Simulation summary

PBEsol predicts that a slab model of the (10-11) surface of CoPt4 (approximately 7 Å thick, {733} in cubic notation, with nickel replacing the outermost platinum) has a mean nearest-neighbor separation of 2.540 Å, a thickness t measured between outermost atomic centres of 6.030 Å and a minimum distance d_min from a substitution site to any atom in the rest of the slab of 2.420 Å.
PBEsol gives ScFeCo2C (space group P4/mmm) an elastic stiffness c13 of 126.4 GPa, an elastic stiffness c33 of 459.6 GPa, an elastic stiffness c44 of 105.5 GPa, a largest atomic spin magnetic moment of 0.508 μ_B, a νH of 0.279 and an isotropic aggregate VP of 7.445 km/s.
LDA predicts that the (11-20) face of BMg (space group No. 166) (4.7 Å thin film) has a work function Φ of 3.96 eV.
r2SCAN predicts that the (110) surface of AuAg5 (space group P4/mmm) (8.1 Å film) has a work function Φ of 4.25 eV.
PBEsol predicts that Ni5Pd4 (space group No. 139) has a density of states within about 0.4 eV of the Fermi energy of 1.441 states/eV per atom, a spin polarization near EF of -60.60 % and a largest atomic spin magnetic moment of 0.836 μ_B.
PBEsol predicts that the (0001) face of CdO (space group No. 194) (9.5 Å thin film) has an E_surf of 0.56 J/m². Experimentally, CdO (Fm-3m) has a mean surface energy of 0.5 J/m² (rough surface enthalpy from heat of dissolution of powder, heat of solution calorimetry).
TM predicts that Au substituting for Ru in Ta2CrRu (space group Fm-3m) (1 in 8) has a density of states within about 0.4 eV of the Fermi energy of 0.469 states/eV per atom.
r2SCAN predicts that AgCl3Na2 (space group No. 139) has a hole effective mass mh* harmonically averaged over directions of 0.743 m0.
LDA gives the (10-10) surface of PdPtSb2 (space group P-3m1) (7.1 Å film) a density of states within about 0.2 eV of the Fermi energy of 0.697 states/eV per atom.
MACE-MPA-0 (machine-learned potential) predicts that AgCs2CuO2 (space group No. 69) has a volume per atom of 26.9 Å³ per atom.
LDA gives the (100) face of BTa (space group No. 63) (9.8 Å thin film) a computed bandgap of 0.00 eV. When bulk BTa (Cmcm) is measured, the band gap is 0 eV (a metal, no gap).
r2SCAN gives Cd on the Ag site in AgCLa2Ru (space group No. 123) (1 in every 6 substituted) a substitution energy E_sub of -0.16 eV.
PBEsol gives the (001) face of BeLiN (space group No. 14) (4.7 Å thin film) an electron affinity χ of 3.96 eV.
PBEsol+DMFT predicts that AgCo2Zr3 (space group No. 123) has a computed bandgap of 0.00 eV.
r2SCAN predicts that the neutral H interstitial in K2PtCl6-type Cl6HfRb2 (periodic cell with 36 atoms) has a total magnetization of the cell of 1 μ_B and a largest atomic spin magnetic moment of 0.264 μ_B.
PBEsol+DMFT gives the (010) surface of Sc3CoCu2 (space group Cmmm) (13.4 Å film) a computed bandgap of 0.00 eV.
PBEsol+DMFT gives a neutral Ge-site vacancy in post-perovskite GeMnO3 (periodic cell with 30 atoms) (remark: not the ground state) a maximum long-time d-shell magnetic moment in the paramagnetic phase of 4.841 μ_B and a largest instantaneous d-shell magnetic moment of 4.856 μ_B.
r2SCAN predicts that the (0001) face of Pd2Se3Sn (space group No. 164) (15.0 Å thin film) has a work function Φ of 4.75 eV.
PET-MAD-S 1.6 (machine-learned potential) gives CuAu-ordered GaAs0.5Sb0.5 (space group No. 115) a volume per atom of 25.8 Å³ per atom.
PET-OMAD-S (machine-learned potential) gives Lu on the Sc site in AuPdSc2 (space group No. 123) (1 in every 16 substituted) a substitution energy E_sub of 0.03 eV.
r2SCAN gives the (11-20) face of Ca2MgS3 (space group No. 164) (9.7 Å thin film) an E_vac − E_VBM of 4.66 eV.
r2SCAN predicts that delta-Bi2Pt has an a of 5.635 Å, a cell length b of 6.805 Å, a length of lattice vector c of 4.203 Å, a ρ_calc of 12.63 g/cm^3, a mean nearest-neighbor separation of 2.767 Å and a minimum atomic pair distance r_min of 2.767 Å. As measured, Bi2Pt (pyrite, Pa-3) has a density of 13.526 g/cm³ (298 K).
HSE06 gives CsCl-type ClH4N (space group No. 215) an a of 3.855 Å, a ρ_calc of 1.550 g/cm^3, a mean nearest-neighbor separation of 1.244 Å and an average distance from Cl to its 4 nearest neighbors of 2.308 Å. Experiment gives ClH4N (cubic, Pm-3m) a density of 1.53 g/cm³ (290 K).
PBEsol gives the (001) surface of Fe2Ir5Ni2 (space group C2/m) (11.1 Å film) (remark: not the ground state) an E_surf of 2.90 J/m².